Computed values

When a missing vanadium atom in VAlO$_{4}$ (P$\bar{1}$) (crystallographic site 2i, (x, y, z) = (0.0, 0.5, 0.76)) is calculated with DFT-HSE06 (remark: further charges may be stable), the charge-state transition level (+/0) referenced to the VBM is 2.60 eV, the charge-state transition level (+/0) under the CBM is 2.12 eV, the charge-state transition level (0/-) referenced to the VBM is 2.86 eV, the charge-state transition level (0/-) under the CBM is 1.86 eV, the charge-state transition level (-/2-) referenced to the VBM is 3.75 eV and the charge-state transition level (-/2-) under the CBM is 0.96 eV. When Te on the Al site in Al$_{2}$Ag$_{2}$TeS$_{3}$ (C2) is calculated with DFT-HSE06, the charge-state transition level (+/0) referenced to the VBM is 1.08 eV, the charge-state transition level (+/0) under the CBM is 1.51 eV, the charge-state transition level (0/-) referenced to the VBM is 1.46 eV, the charge-state transition level (0/-) under the CBM is 1.14 eV, the charge-state transition level (-/2-) referenced to the VBM is 2.30 eV and the charge-state transition level (-/2-) under the CBM is 0.29 eV. When F replacing Te in Sc$_{2}$TeS$_{2}$ (Immm) is calculated with DFT-HSE06 (remark: further charges may be stable), the charge-state transition level (+/0) referenced to the VBM is 1.50 eV and the charge-state transition level (+/0) under the CBM is 0.03 eV. We ran DD-RSH-CAM on the V(O) defect in K3Sm(PO4)2 (P2_1/m) (site multiplicity 2, Wyckoff letter e, coordinates 0.94 0.25 0.9) (remark: further charges may be stable; By its imaginary polar vibration the perfect crystal would distort at 0 K, and these numbers are for the undistorted form; 4f levels left out) and found that its charge-state transition level (2+/+) referenced to the VBM is 3.60 eV, its charge-state transition level (2+/+) under the CBM is 5.70 eV, its charge-state transition level (+/0) referenced to the VBM is 4.45 eV and its charge-state transition level (+/0) under the CBM is 4.85 eV. We ran r2SCAN+rVV10 with HSE06 band edges on F replacing S in Cd$_{3}$HgS$_{4}$ (P$\bar{4}$3m) (remark: further charges may be stable) and found that its charge-state transition level (+/-) referenced to the VBM is 1.57 eV and its charge-state transition level (+/-) under the CBM is 0.10 eV. When O on As's site in Ca6Bi2AsP (P21/c) is calculated with r2SCAN+rVV10 with HSE06 band edges, the charge-state transition level (+/0) referenced to the VBM is 1.36 eV and the charge-state transition level (+/0) under the CBM is 0.01 eV. When Y replacing Ce in Hf$_{3}$CeO$_{8}$ (P$\bar{1}$) is calculated with DFT-HSE06, the charge-state transition level (+/0) referenced to the VBM is 0.44 eV, the charge-state transition level (+/0) under the CBM is 3.48 eV, the charge-state transition level (0/-) referenced to the VBM is 0.81 eV and the charge-state transition level (0/-) under the CBM is 3.11 eV. When Ba vacancy in Ba2MgB6O12 (R-3) is calculated with r2SCAN with HSE06 band edges, the charge-state transition level (-/2-) referenced to the VBM is 2.48 eV and the charge-state transition level (-/2-) under the CBM is 4.71 eV. We ran r2SCAN with HSE06 band edges on C replacing O in X1-La$_{2}$SiO$_{5}$ (4e site (0.29, 0.07, 0.37)) and found that its charge-state transition level (4+/3+) referenced to the VBM is 2.55 eV, its charge-state transition level (4+/3+) under the CBM is 3.68 eV, its charge-state transition level (3+/2+) referenced to the VBM is 3.01 eV, its charge-state transition level (3+/2+) under the CBM is 3.23 eV, its charge-state transition level (-/2-) referenced to the VBM is 3.75 eV and its charge-state transition level (-/2-) under the CBM is 2.48 eV. We ran DFT-HSE06 on La replacing Sr in Zn$_{2}$SrBaO$_{2}$Se$_{2}$ (P3m1) and found that its charge-state transition level (+/0) referenced to the VBM is 3.11 eV and its charge-state transition level (+/0) under the CBM is 0.03 eV. We ran r2SCAN with HSE06 band edges on Ta on Ag's site in AgTaO3 (R-3c) (remark: further charges may be stable) and found that its charge-state transition level (+/0) referenced to the VBM is 3.37 eV and its charge-state transition level (+/0) under the CBM is 0.00 eV. We ran DFT-HSE06 on Zr replacing Sc complexed with a missing O atom in C-type Sc$_{2}$O$_{3}$ (remark: at or just beyond a band edge in HSE06) and found that its charge-state transition level (2-/3-) referenced to the VBM is 6.01 eV and its charge-state transition level (2-/3-) under the CBM is -0.31 eV.